Computed values

Compound, Space group, Functional, Energy above hull [meV/atom], Density [g/cm³], Formation energy with spin-orbit coupling [eV/atom]
orthorhombic CsTlNiF6, Imma, r2SCAN+U, 5, 5.34, -2.365